DFT results

low-density amorphous InGaZnO₄ (4.75 g/cm³), O atom (bonded to 3 In and 1 Zn at 2.04 to 2.31 Å), melt-quench model no. 7, without defects; HSE06 on r2SCAN geometries (remark: such values missed their lab check; a learned potential made the glass); ¹⁷O quadrupolar coupling constant C_Q: 4.75 MHz